{"compound": "B_Nb in a-NbN", "system": "mean over sites", "method": "DFT-r2SCAN", "remark": "not checked against measurements; a learned potential made the glass; sites were chosen for an easy hop of the host's atom", "migration barrier into a neighboring Nb vacancy [eV]": 1.26}